compound & space group & case & functional & remark & work function [eV] \\
\hline
Fe$_{2}$Al$_{3}$(0 0 1) surface & I4/mmm & d$_{slab}$ = 14.2 Å & DFT-r2SCAN & - & 3.28 \\
ZrCoNiSn(1 1 0) surface & F$\bar{4}$3m & d$_{slab}$ = 4.4 Å & DFT-HSE06 & - & 3.83 \\
La3AgAl3Ge2 & P-62m & (10-10) surface, 12.6 Å film & DFT-HSE06 & - & 2.39 \\
Zr$_{2}$AlSi$_{2}$(0 1 0) surface & C2/c & d$_{slab}$ = 7.8 Å & optB88-vdW & doubtful: the k-mesh, or the interpolation on it, may be too coarse & 3.68 \\
ScPdSi & - & (11$\bar{2}$0)-cut slab, ≈11-Å-thick layer with the outermost Pd substituted by Ni, indices in the ordered crystal's lattice basis & HSEsol & - & 4.22 \\
CaMg$_{4}$Ag$_{2}$(0 0 1) surface & P4$_{2}$/mnm & d$_{slab}$ = 11.3 Å & DFT-HSE06 & - & 3.69 \\
Nb$_{4}$W$_{3}$Mo$_{4}$(1 1 0) surface & C2/m & d$_{slab}$ = 8.9 Å & HISS & - & 4.31 \\
ZrTi2Sn2Se10 & - & neutral Se vacancy (next to 1 Sn and 2 Ti) in a sheet, 30-atom cell & HSEsol & doubtful: the run may have ended in a false, metastable or unconverged electronic or spin state & 5.22 \\
Rb$_{4}$PtAs$_{2}$(11$\bar{2}$0) surface & R$\bar{3}$m & d$_{slab}$ = 5.8 Å & DFT-PBEsol & - & 1.58 \\
La$_{2}$AuGe(1 1 0) surface & P4/mmm & d$_{slab}$ = 7.7 Å & DFT-HSE06 & - & 3.44 \\
CoPtNi$_{3}$Al$_{3}$(1 1 0) surface & P4mm & d$_{slab}$ = 8.0 Å & DFT-PBEsol & - & 4.95 \\
Ag$_{2}$Al(1 0 0) surface & C2/m & d$_{slab}$ = 4.9 Å & DFT-PBEsol & - & 4.49 \\